* Au3GaAl2 intermetallic (P21/m), neutral Ga_i, supercell of 24 atoms: r2SCAN+D3(BJ)+SOC N(E) within ~0.4 eV of E_F 0.212 states/eV per atom
* CrCl2I (Cmcm): DFT-LDA (remark: not the ground state) computed E_g 0.36 eV
* Ti4NbGa3 intermetallic (I4/mmm), (100) surface, film thickness 10.9 Å: vdW-DF2 N(E) within ~0.2 eV of E_F 0.918 states/eV per atom
* barium lanthanum ruthenium oxide Ba2LaRuO6 (P-1), Sc_Ba, on 1 of 6 sublattice sites: r2SCAN meta-GGA (remark: not the ground state) substitution energy E_sub 0.32 eV
* Ti3Ta3C4Si2 (P-3m1): optB88-vdW N(E) within ~0.4 eV of E_F 0.351 states/eV per atom
* silver orthothiophosphate (Ag3PS4) (Pmn21), Bi_Ag (site 1 of 2), on 1 of 12 sublattice sites: HSE06 hybrid DFT (remark: doubtful: it includes the strain energy of another functional's geometry) substitution energy E_sub 1.18 eV
* AlB3P2As2 (P3m1), (11-20) surface, 8.4 Å film: HSE06 hybrid DFT computed E_g 1.03 eV
* Ba5O4 (I4/m): r2SCAN meta-GGA volume 24.3 Å3/atom
* Zr2PtGa2 intermetallic (P4/mbm), (100) surface, film thickness 9.7 Å: HISS N(E) within ~0.2 eV of E_F 0.427 states/eV per atom
* Ti3CuGa3 intermetallic (C2/m), neutral V_Ti (next to 3 Cu, 6 Ga and 4 Ti), supercell of 42 atoms: r2SCAN meta-GGA N(E) within ~0.4 eV of E_F 0.689 states/eV per atom
* Mg3MoN4 (C2/m), (001) surface, 12.1 Å film: HSE06 hybrid DFT CBM depth below vacuum 1.70 eV
* rubidium platinum sulfide Rb2Pt3S4 (Fmmm), (110) surface, film thickness 11.0 Å: HISS+SOC (remark: doubtful: it includes the strain energy of another functional's geometry) γ_surf 1.07 J/m²
* La6Te3SeS2 (C2/m), (010) surface, film thickness 19.3 Å: EV93 N(E) within ~0.2 eV of E_F 0.679 states/eV per atom
* RbNbI2Cl4 (P-1): PET-OMAD-S (machine-learned potential) volume 33.2 Å3/atom
* LaIrIn4 intermetallic (Pmma): PET-OMAD-S (machine-learned potential) B_0 82 GPa
* PtIn4Ga intermetallic (P4/mmm): r2SCAN-L volume 23.6 Å3/atom
* In5NP2As2 (Cm), (010) surface, film thickness 6.1 Å: HSE06 hybrid DFT computed E_g 1.52 eV
* cobalt nickel germanide CoNiGe4 (Fmmm): HSE06 hybrid DFT N(E) within ~0.4 eV of E_F 0.254 states/eV per atom
* Mg2Zn3S3Te2 (R3m), (11-20) surface, film thickness 8.2 Å: MS1 IP 5.65 eV
* Rh4CoGa5 (P4/mmm): PET-OMat-S (machine-learned potential) (remark: without LO-TO splitting) top zone-centre optical mode 232 1/cm
* Fe3Pd5 intermetallic (P4/mmm): PBEsol+DMFT largest long-lived d-shell local moment in the paramagnetic state 2.834 μ_B, instantaneous d-shell moment (maximum over sites) 2.977 μ_B
* delafossite copper(I) gallium oxide, Mo_Cu, x_Mo = 25%: r2SCAN meta-GGA (remark: doubtful: the result may have an error that comes from the set-up or the analysis) maximum local spin moment 2.416 μ_B
* Y4CoNi2Ga (Pmm2): WC (remark: doubtful: it includes the strain energy of another functional's geometry) Y4Co3Ga–Y4Ni3Ga mixing energy (Pmm2 endmembers as reference) 5.771 meV atom⁻¹
* chalcopyrite copper aluminium disulphide, Pt_Al, on 1 of 8 sublattice sites: r2SCAN+D3(BJ)-ATM substitution energy E_sub 3.84 eV
* tantalum molybdenum tungsten nitride Ta4MoW3N4 (I4mm): r2SCAN meta-GGA volume 12.5 Å3/atom
* lithium magnesium iron oxide LiMgFeO3 (C2), neutral V_Li, supercell of 36 atoms: HSE06 hybrid DFT computed maximum bandgap in the neighbourhood of the Fermi energy 2.316 eV, computed energy separation between the highest filled and lowest empty states 0.000 eV, total spin magnetic moment of the cell 1 μ_B, maximum local spin moment 4.164 μ_B
* Pd6AgBi (P4/mmm): DFT (PBEsol) N(E) within ~0.4 eV of E_F 0.768 states/eV per atom, Voigt–Reuss–Hill shear modulus 37.20 GPa, E_VRH 103.9 GPa, C11 254.9 GPa, C12 102.5 GPa, C13 148.6 GPa
* Hf3Zr3NiBi2 intermetallic (P31m), neutral V_Hf, supercell of 27 atoms: AM05 N(E) within ~0.4 eV of E_F 0.844 states/eV per atom
* Pb3Sn2S3Se2 (I4mm), (110) surface, film thickness 11.8 Å: HSE06 hybrid DFT γ_surf 0.04 J/m²
* SrZnSn2 intermetallic (P21/m), (110) surface, film thickness 9.8 Å: HSE06 hybrid DFT (remark: doubtful: the cells may differ in a second way, such as a distortion that only some of them made, so their differences needn't come from the stated change) workfunction 3.63 eV
* scandium bismuth sulfide Sc2BiS (R-3m), (11-20) surface, film thickness 7.6 Å: rev-vdW-DF2 N(E) within ~0.2 eV of E_F 0.576 states/eV per atom
* U2PN2 (I4/mmm): DFT (PBEsol) a-axis length 3.693 Å, c lattice constant 10.98 Å, calculated density 11.87 g/cm^3, mean NN distance 2.378 Å, mean nearest-neighbour (NN) distance of phosphorus for a coordination number of 22 3.334 Å